Calculated properties

According to r²SCAN, Hf4N in Pm-3m has an interband contribution to ε_2 at 0.5 eV of 39, an interband contribution to ε_2 at 0.75 eV of 28, an interband contribution to ε_2 at 1 eV of 22, an interband contribution to ε_2 at 1.25 eV of 24, an interband contribution to ε_2 at 1.5 eV of 27 and an interband contribution to ε_2 at 2 eV of 19.
At the r²SCAN level, LaIrAs in P63/mmc shows an interband contribution to ε_2 at 3 eV of 12 and an interband contribution to ε_2 at 5 eV of 8.5.
According to r²SCAN, AgZnGa₂ in No. 15 has an interband contribution to ε_2 at 3 eV of 13 and an interband contribution to ε_2 at 5 eV of 2.9.
At the r²SCAN level, La₃TeO₇ in No. 63 shows an interband contribution to ε_2 at 0.5 eV of 0.02, an interband contribution to ε_2 at 0.75 eV of 0.02, an interband contribution to ε_2 at 1 eV of 0.02, an interband contribution to ε_2 at 1.25 eV of 0.01, an interband contribution to ε_2 at 1.5 eV of 0.01 and an interband contribution to ε_2 at 2 eV of 0.00.
At the r²SCAN level, Ba₅Pd₂Au in No. 140 shows an interband contribution to ε_2 at 0.5 eV of 65, an interband contribution to ε_2 at 0.75 eV of 37, an interband contribution to ε_2 at 1 eV of 28, an interband contribution to ε_2 at 1.25 eV of 20, an interband contribution to ε_2 at 1.5 eV of 16 and an interband contribution to ε_2 at 2 eV of 11.
According to r²SCAN, ZrNiIrIn in No. 216 has an interband contribution to ε_2 at 3 eV of 17 and an interband contribution to ε_2 at 5 eV of 12.
According to r²SCAN, YIrGe in No. 129 has an interband contribution to ε_2 at 3 eV of 12 and an interband contribution to ε_2 at 5 eV of 9.6.
At the r²SCAN level, BaMgAu₄Sn₂ in No. 166 shows an interband contribution to ε_2 at 3 eV of 12 and an interband contribution to ε_2 at 5 eV of 4.1.
According to r²SCAN, TiGa₃ in No. 221 has an interband contribution to ε_2 at 0.5 eV of 57, an interband contribution to ε_2 at 0.75 eV of 37, an interband contribution to ε_2 at 1 eV of 27, an interband contribution to ε_2 at 1.25 eV of 18, an interband contribution to ε_2 at 1.5 eV of 14 and an interband contribution to ε_2 at 2 eV of 17.
According to r²SCAN, In₉Ga₂Bi in No. 123 has an interband contribution to ε_2 at 0.5 eV of 207, an interband contribution to ε_2 at 0.75 eV of 96, an interband contribution to ε_2 at 1 eV of 49, an interband contribution to ε_2 at 1.25 eV of 35, an interband contribution to ε_2 at 1.5 eV of 29 and an interband contribution to ε_2 at 2 eV of 20.
At the r²SCAN level, MgZr2Zn2 in Cmmm shows an interband contribution to ε_2 at 3 eV of 10 and an interband contribution to ε_2 at 5 eV of 8.8.
According to r²SCAN, Sc2NiPt in Amm2 has an interband contribution to ε_2 at 0.5 eV of 42, an interband contribution to ε_2 at 0.75 eV of 35, an interband contribution to ε_2 at 1 eV of 27, an interband contribution to ε_2 at 1.25 eV of 26, an interband contribution to ε_2 at 1.5 eV of 24 and an interband contribution to ε_2 at 2 eV of 19.